Calculations on V5Cr4Ir (P4/mmm) with DFT-r2SCAN yield a mean Bader charge (V) of 0.61 e, a mean Bader charge (Cr) of -0.40 e and a mean Bader charge (Ir) of -1.42 e. Calculations on ReTeS (F-43m, no. 216) with DFT-r2SCAN yield a mean Bader charge (Re) of 0.75 e, a mean Bader charge (Te) of -0.18 e and a mean Bader charge (S) of -0.58 e. With DFT-r2SCAN, we obtain for Al7Pd2Zr3 (R-3m, no. 166) a mean Bader charge (Zr) of 1.22 e, a mean Bader charge (Pd) of -2.57 e and a mean Bader charge (Al) of 0.21 e. Calculations on C7H4N4O3Zn (P21/c, no. 14) with r2SCAN+rVV10 yield a mean Bader charge (Zn) of 1.33 e, a mean Bader charge (C) of 1.03 e, a mean Bader charge (O) of -1.26 e, a mean Bader charge (N) of -1.32 e and a mean Bader charge (H) of 0.13 e. With DFT-r2SCAN, we obtain for OsCd2Na3O6 (C2/m, no. 12) a mean Bader charge (Na) of 0.87 e, a mean Bader charge (Cd) of 1.24 e, a mean Bader charge (Os) of 2.30 e and a mean Bader charge (O) of -1.23 e. With r2SCAN+U+rVV10, we obtain for InCo2Br8 (C2/m, no. 12) a mean Bader charge (Co) of 1.09 e, a mean Bader charge (In) of 1.51 e and a mean Bader charge (Br) of -0.46 e. Calculations on MoSr3O6 (C2/m, no. 12) with DFT-r2SCAN yield a mean Bader charge (Sr) of 1.62 e, a mean Bader charge (Mo) of 2.90 e and a mean Bader charge (O) of -1.29 e. Calculations on Sn2TlKBr6 (R3, no. 146) with r2SCAN+rVV10 yield a mean Bader charge (K) of 0.87 e, a mean Bader charge (Tl) of 0.72 e, a mean Bader charge (Sn) of 1.17 e and a mean Bader charge (Br) of -0.65 e. With r2SCAN+rVV10, we obtain for CdAgNa2Cl5 (Cmc21, no. 36) a mean Bader charge (Na) of 0.89 e, a mean Bader charge (Ag) of 0.59 e, a mean Bader charge (Cd) of 1.21 e and a mean Bader charge (Cl) of -0.72 e. Calculations on Mn2Ca2As2N (I4/mmm, no. 139) with DFT-r2SCAN yield a mean Bader charge (Ca) of 1.40 e, a mean Bader charge (Mn) of 1.12 e, a mean Bader charge (As) of -1.67 e and a mean Bader charge (N) of -1.68 e. Calculations on Ga2Ir2La3 (Pbcm, no. 57) with DFT-r2SCAN yield a mean Bader charge (La) of 1.33 e, a mean Bader charge (Ir) of -1.57 e and a mean Bader charge (Ga) of -0.43 e. Calculations on TiSnS4 (P2/m) with r2SCAN+rVV10 yield a mean Bader charge (Ti) of 1.90 e, a mean Bader charge (Sn) of 1.70 e and a mean Bader charge (S) of -0.90 e. Calculations on ScB9N (R-3m, no. 166) with DFT-r2SCAN yield a mean Bader charge (Sc) of 1.70 e, a mean Bader charge (B) of 0.06 e and a mean Bader charge (N) of -2.23 e. With DFT-r2SCAN, we obtain for Ba2Pd4AgGa3 (P-4m2) a mean Bader charge (Ba) of 1.28 e, a mean Bader charge (Pd) of -0.75 e, a mean Bader charge (Ag) of -0.18 e and a mean Bader charge (Ga) of 0.20 e. Calculations on RaLuCuSe3 (Cmcm) with r2SCAN+rVV10 yield a mean Bader charge (Ra) of 1.49 e, a mean Bader charge (Lu) of 1.91 e, a mean Bader charge (Cu) of 0.31 e and a mean Bader charge (Se) of -1.23 e. With DFT-r2SCAN, we obtain for Na4NiCr3Se8 (R-3m) a mean Bader charge (Na) of 0.85 e, a mean Bader charge (Ni) of 0.68 e, a mean Bader charge (Cr) of 1.29 e and a mean Bader charge (Se) of -0.99 e. Calculations on Cu6LaP2 (P4/mmm, no. 123) with DFT-r2SCAN yield a mean Bader charge (La) of 1.61 e, a mean Bader charge (Cu) of 0.06 e and a mean Bader charge (P) of -0.98 e. With DFT-r2SCAN, we obtain for RuFeLa (Imma, no. 74) a mean Bader charge (La) of 1.15 e, a mean Bader charge (Fe) of -0.10 e and a mean Bader charge (Ru) of -1.04 e. With DFT-r2SCAN, we obtain for ZnFeLa3 (C2/m, no. 12) a mean Bader charge (La) of 0.77 e, a mean Bader charge (Fe) of -1.04 e and a mean Bader charge (Zn) of -1.27 e. With DFT-r2SCAN, we obtain for CdHf2 (I4/mmm, no. 139) a mean Bader charge (Hf) of 0.48 e and a mean Bader charge (Cd) of -0.77 e. Calculations on C14H18N4O2 (P-1, no. 2) with r2SCAN+rVV10 yield a mean Bader charge (C) of 0.29 e, a mean Bader charge (H) of 0.21 e, a mean Bader charge (O) of -1.29 e and a mean Bader charge (N) of -1.32 e. Calculations on Pt2MgB (P6222, no. 180) with DFT-r2SCAN yield a mean Bader charge (Mg) of 1.68 e, a mean Bader charge (Pt) of -1.06 e and a mean Bader charge (B) of 0.45 e. Calculations on NbYGe (P4/nmm, no. 129) with DFT-r2SCAN yield a mean Bader charge (Y) of 1.51 e, a mean Bader charge (Nb) of 0.41 e and a mean Bader charge (Ge) of -1.92 e. With DFT-r2SCAN, we obtain for MgMoPt2 (P4/mmm) a mean Bader charge (Mg) of 1.59 e, a mean Bader charge (Mo) of 0.91 e and a mean Bader charge (Pt) of -1.25 e.